r2SCAN+rVV10 predicts that a titanium-for-indium substitution in indium(III) arsenide has a nearest-neighbor Ti-As distance (charge state +1) of 2.49 angstrom and a displacement of Ti from the lattice site in charge state +1 of 0.07 angstrom.

DD-RSH-CAM predicts that interstitial Ti in In3AlAs4 (P-43m) (an ordered alloy) has a nearest-neighbor Ti-As distance (charge state +2) of 2.59 angstrom and a nearest-neighbor Ti-Al distance (charge state +1) of 2.71 angstrom.

r²SCAN predicts that Ti on Al's site in CuAu-ordered GaAlAs2 (P-4m2) (an ordered alloy) has a nearest-neighbor Ti-As distance (charge state +1) of 2.48 angstrom, a displacement of Ti from the lattice site in charge state +1 of 0.02 angstrom, a nearest-neighbor Ti-As distance (charge state 0) of 2.51 angstrom, a displacement of Ti from the lattice site in charge state 0 of 0.03 angstrom, a nearest-neighbor Ti-As distance (charge state -1) of 2.53 angstrom and a displacement of Ti from the lattice site in charge state -1 of 0.01 angstrom.